Computed values

At the HSE06 level, a (010)-oriented Cu2CdSiSe3Te surface [Cm, No. 8] (12.3 Å thin film) shows an ionization potential (IP) of 5.99 eV.
At the HSE06+D3 level, a free-standing 2D crystal of Al2S2Se [C2/m, No. 12] (N = 4 layers) shows an ionization potential (IP) of 6.45 eV.
At the HISS level, a (11-20)-oriented LiAgC2 surface [P-6m2, No. 187] (9.4 Å thin film) shows an ionization potential (IP) of 6.91 eV.
According to HISS+SOC, a (11-20)-oriented B4PAs2Sb surface [R3m, No. 160] (6.8 Å thin film) has an ionization potential (IP) of 5.79 eV.
According to HSE06, a (100)-oriented KLiCrO4 surface [I-4, No. 82] (11.0 Å thin film) has an ionization potential (IP) of 6.66 eV.
At the PBEsol level, the (11-20) surface of HgPbO3 [R-3] (8.7 Å film) shows an ionization potential (IP) of 6.59 eV.
At the r2SCAN+rVV10 level, a free-standing 2D crystal of SbAsO3 [P2_1/c, No. 14] (N = 3 layers) shows an ionization potential (IP) of 6.10 eV.
According to HSE12s, a (100)-oriented CuGa2AsTe2 surface [I-4m2, No. 119] (10.4 Å thin film) has an ionization potential (IP) of 4.47 eV.
According to MS1, a free-standing 2D crystal of InSiS3 [P-31m, No. 162] (1L) has an ionization potential (IP) of 6.56 eV.
At the PBEsol level, the (110) surface of HoVO4 [I41/amd] (7.5 Å film) shows an ionization potential (IP) of 6.53 eV.
At the MS-B86bl level, a free-standing 2D crystal of SnGeS3 [P2_1/c, No. 14] (N = 2 layers) shows an ionization potential (IP) of 5.47 eV.
At the LDA level, the (11-20) surface of PbS [P63/mmc] (4.1 Å film) shows an ionization potential (IP) of 4.91 eV. Experimentally, PbS (Fm-3m) has an ionisation energy of 5 eV (photoemission threshold).